Calculated properties

α-cristobalite SiO2(101) with 4.9 single silanols per nm², band of the wag of CH2 bonded to C and N (2 modes per cell) at the reacting site after the step O-H* + SiMe3(NC4H8) → O-SiMe2(NC4H8)* + CH4, 1.6 nm² cell / r2SCAN+rVV10 (remark: such values missed their lab check in r2SCAN+rVV10; the product may have lower forms) / harmonic wavenumber (intensity-weighted mean): 1365 cm-1